Within r²SCAN-D4//ωB97X-D3(BJ), the gas-phase ion-pair formation e⁻ + Si(NH2)(NMe2) → Si(NH2)⁺ + NMe2⁻ + e⁻ (remark: not checked against measurements) is found to have a thermochemical threshold energy at 0 K of 10.10 eV.
the gas-phase DEA reaction LaHCl2 + e⁻ → LaHCl⁻ + Cl was studied in B2GP-PLYP-D3(BJ)//ωB97X-D3(BJ) (remark: not checked against measurements), where its thermochemical threshold energy at 0 K equals 4.27 eV.
Within ωB97M-V//ωB97X-D3(BJ), the gas-phase dissociative electron attachment e⁻ + InH2Ph → InHPh + H⁻ (remark: not checked against measurements) is found to have a thermochemical threshold energy at 0 K of 2.33 eV.
the gas-phase dissociative electron attachment e⁻ + TaMe → Ta⁻ + CH3 was studied in CCSD(T)//ωB97X-D3(BJ) (remark: not checked against measurements; an atom's spin-orbit lowering may be too small), where its thermochemical threshold energy at 0 K equals 2.47 eV.
Within PBE0-D3(BJ)//ωB97X-D3(BJ), the gas-phase ion-pair formation e⁻ + Co(CO)2(NO)(CNMe) → Co(CO)(NO)(CNMe)⁻ + CO⁺ + e⁻ (CNMe: methyl isocyanide) (remark: not checked against measurements; the double hybrid and the other functionals disagree) is found to have a thermochemical threshold energy at 0 K of 14.21 eV.
the gas-phase ion-pair formation e⁻ + B2Br4 → BBr2BBr⁺ + Br⁻ + e⁻ (parent molecule: diboron tetrabromide) was studied in B2GP-PLYP-D3(BJ)//ωB97X-D3(BJ) (remark: not checked against measurements), where its thermochemical threshold energy at 0 K equals 8.05 eV.
dissociative ionization of gas-phase CrO2Cl(NH2) by electron impact to give CrOCl(NH2)⁺ + O + 2e⁻ was studied in ωB97M-V//ωB97X-D3(BJ) (remark: not checked against measurements; unsure, as CCSD(T) disagrees; the double hybrid and the other functionals disagree; spin-contaminated), where its thermochemical threshold energy at 0 K equals 13.19 eV.
the gas-phase dissociative electron attachment e⁻ + SeMe → Se⁻ + CH3 was studied in r²SCAN-D4//ωB97X-D3(BJ) (remark: not checked against measurements), where its thermochemical threshold energy at 0 K equals 0.56 eV.
the gas-phase dissociative ionization e⁻ + TaF5(thf) → TaF4(thf)⁺ + F + 2 e⁻ (thf: tetrahydrofuran) was studied in B2GP-PLYP-D3(BJ)//ωB97X-D3(BJ) (remark: not checked against measurements), where its thermochemical threshold energy at 0 K equals 12.32 eV.
Within ωB97M-V//ωB97X-D3(BJ), the gas-phase dissociative ionization e⁻ + Fe(CO)3(NMe3) → Fe(CO)2(NMe3) + CO⁺ + 2 e⁻ (remark: not checked against measurements; spin-contaminated) is found to have a thermochemical threshold energy at 0 K of 15.60 eV.
Within CCSD(T)//ωB97X-D3(BJ), dissociative ionization of gas-phase CoF2 by electron impact to give CoF⁺ + F + 2e⁻ (remark: not checked against measurements) is found to have a thermochemical threshold energy at 0 K of 14.10 eV.
Within ωB97M-V//ωB97X-D3(BJ), the gas-phase ion-pair formation e⁻ + Hf(OMe)2 → Hf(OMe)⁺ + OCH3⁻ + e⁻ (remark: not checked against measurements) is found to have a thermochemical threshold energy at 0 K of 9.77 eV.